DFT results

At the DFT-r2SCAN level, monoclinic Ba3Sc2(PO4)4 in P21/c shows a first-order pressure coefficient of the electronic gap of 67.0 meV/GPa, a computed volume deformation potential of the band gap aV of -3.59 eV, a computed logarithmic volume derivative of the minimum direct bandgap of -3.59 eV and an inverse volume compressibility of 53.5 GPa.

According to DFT-r2SCAN, tetragonal Fe2Rh5ZnB2 in P4/mbm has a D(EF) of 0.35 per eV per atom.

According to DFT-r2SCAN, orthorhombic Ti4Ru3Ir in Pmmm has a 450 nm reflectance of 62 %, a 550 nm reflectance of 56 %, a 633 nm reflectance of 57 % and a 650 nm reflectance of 57 %.

At the DFT-r2SCAN level, cubic K4LiNp3O12 in Im-3m shows a first-neighbor distance r(Np–O) of 1.88 angstrom, a first-neighbor distance r(Li–O) of 2.37 angstrom and a first-neighbor distance r(K–O) of 3.01 angstrom.

At the DFT-r2SCAN level, Hf8C3P2N3 in P-3m1 shows an ε2 at 3 eV excluding the intraband (Drude) term of 8.5 and an ε2 at 5 eV excluding the intraband (Drude) term of 7.3.

According to DFT-r2SCAN, orthorhombic CuPd2PtO6 in Cmmm has a saturation magnetic polarisation Js of 0.093 T and a degree of spin polarisation at the Fermi energy of -36 %.

At the r2SCAN shifted to the HSE06 gap level, monoclinic Ca2YTaN4 in P2/m shows a RI (long-wavelength limit) of 2.86, an electronic part of the relative permittivity (εel) of 8.18, a n(589 nm) of 3.54, a birefringence in the long-wavelength limit of 0.232, a 589 nm birefringence of 0.407 and a threshold energy for direct absorption of 1 per micrometer of 1.87 eV.

At the DFT-HSE06 level, rhombohedral YSiO in R-3m shows a computed band gap of 1.16 eV.

According to DFT-r2SCAN, tetragonal CaAuIn5 in P4/mmm has a bare conduction-electron plasma energy Ep of 6.11 eV, an unscreened plasma energy (minimum over polarisation directions) of 5.57 eV, a lowest volume plasmon energy Ep of 11.44 eV, a −ε′/ε″ (633 nm) of 0.79, a solar energy absorption of an opaque layer of 26 % and a visible transmittance T_vis at a film thickness of 10 nm of 20 %.

At the DFT-r2SCAN level, Sc2IrPd in P4/mmm shows a bare conduction-electron plasma energy Ep of 5.35 eV, an unscreened plasma energy (minimum over polarisation directions) of 4.50 eV, a lowest volume plasmon energy Ep of 11.36 eV, a −ε′/ε″ (633 nm) of 0.23, a solar energy absorption of an opaque layer of 41 % and a visible transmittance T_vis at a film thickness of 10 nm of 39 %.

According to DFT-r2SCAN, monoclinic TiCl4·5H2O in C2/c has a r²SCAN energy gap without spin-orbit interaction of 2.76 eV.

At the DFT-r2SCAN level, hexagonal Y3Mg3Ir2Pd in P-62m shows an ε2 at 3 eV excluding the intraband (Drude) term of 12 and an ε2 at 5 eV excluding the intraband (Drude) term of 4.6.

According to DFT-r2SCAN, cubic Sc4ON3 in Pm-3m (remark: metallic, and in good metals electrons carry most of the heat) has an electronic thermal conductivity κe at room temperature estimated using the Wiedemann-Franz law of 61 W m⁻¹ K⁻¹, a Pugh's ductility index (B/G) of 1.29, a longitudinal wave speed cL of 9.89 km s⁻¹, a transverse acoustic velocity of 6.11 km s⁻¹, an average elastic wave velocity vm of 6.74 km s⁻¹, a θ_Debye of 896 K and a lower limit of lattice thermal conductivity of 2.5 W m⁻¹ K⁻¹.

At the r2SCAN+rVV10 level, the 121Sb Mössbauer spectrum of hexagonal SrLaPd2Sb2 in P63/mmc shows a δIS (Sb, rel. to InSb) of 1.83 mm/s, an antimony nuclear quadrupole coupling e²Qq of 5.74 mm/s, an electric field gradient Vzz at Sb of -13.1 ×10²¹ V/m² and an EFG asymmetry parameter η at the Sb site of 0.00.

At the DFT-r2SCAN level, monoclinic ScFe2Pd8 in C2/m shows an average Bader charge of Sc of 1.66 e, an average Bader charge of Fe of 0.78 e and an average Bader charge of Pd of -0.40 e.

At the DFT-r2SCAN level, rhombohedral Sc4ZnGaAl2 in R-3m shows an average Bader charge of Sc of 1.34 e, an average Bader charge of Zn of -1.13 e, an average Bader charge of Ga of -1.50 e and an average Bader charge of Al of -1.37 e.